Computed values

Mo(110) with a (2×1) overlayer of 0.5 ML O in threefold hollow sites, tricarbonyl(trimethylenemethane)ruthenium adsorbed, A = 1.12 nm², P = 10 Pa; transition-state theory on r2SCAN+rVV10 (remark: not checked against measurements; a lower, reacted state exists); log10 θ_eq of the intact molecule at 250 °C, neglecting reactions: -5.5
clean (110) surface of tungsten, (tert-butylimido)tris(dimethylamido)tantalum adsorbed on a full inhibitor layer of aniline (bound by aniline → C6H6N* + ½ H2; 2.7 per nm²), A = 1.48 nm², P = 10 Pa; transition-state theory on rev-vdW-DF2//r2SCAN+rVV10 (remark: not checked against measurements; with estimated vibrations); log10 θ_eq of the intact molecule at 250 °C, neglecting reactions: -8.7